Simulation summary

We ran r2SCAN+U, with HSE06's ε∞ on CaCo<sub>2</sub>O<sub>4</sub> (I4<sub>1</sub>/a, tetragonal) and found that its highest zone-centre phonon wavenumber with the longitudinal-optical (LO) correction is 742 cm-1.